DFT results

Within r2SCAN ΔSCF on r2SCAN+rVV10 geometries, an N atom (in C8H23HfN4; bonded to 2 C and Hf; one of 2 alike) of the adsorbed product of the step O-Hf(NEtMe)3* + Me2NNH2 → O-Hf(NEtMe)2(NHNMe2)* + HNEtMe (earlier: Hf(NEtMe)4 binds at O-H and loses NEtMe as HNEtMe) on α-cristobalite SiO2(101) slab with single (Q3) silanols at a coverage of 4.9 nm⁻² (θ = 0.61 nm⁻²) (remark: not checked against measurements; the product may have lower forms) is found to have a N 1s core-electron binding energy (CEBE) relative to that of N with 2 C and one Hf as bonded neighbors in the free TEMAH molecule of -0.15 eV, an initial-state term ΔE_init of the N 1s binding-energy shift from N with 2 C and one Hf as nearest neighbours in Hf(NEtMe)4 vapour of 0.34 eV and a screening contribution to the N 1s binding energy shift with respect to N bound to 2 C and Hf in gaseous TEMAH of -0.49 eV.